Computed values

compound; symmetry; case; functional; result
carbon; Fd-3m; O_C at a 60-degree perfect dislocation, Burgers vector 1/2⟨110⟩, line along ⟨110⟩, glide plane (111), core structure: glide set, with a 5/7 ring and its core atoms paired along the line, one defect per 10.1 Å of line; DFT (r2SCAN); "distance between oxygen and its closest atom in the bulk, charge 0 1.42 Å; net charge on the oxygen atom from Löwdin population analysis, for the bulk defect with total charge 0 -0.28 e; bulk defect relaxation volume (q = 0) 4.3 Å^3"
GaN; P63mc; O on N's site at the threading edge (a-type) dislocation, Burgers vector 1/3⟨11-20⟩, line along [0001], glide plane (1-100), core structure: 8 ring, one defect per 10.4 Å of line; DFT (r2SCAN); "nearest-neighbor distance of O at the dislocation core, charge state +1 1.83 Å; Löwdin charge on O at the dislocation core in charge state +1 -0.69 e; distance from the dislocation core center to the most stable site, q = +1 0.6 Å; ΔV/V (Voronoi) of its most favorable site in the clean core (q = +1) 4.4 %"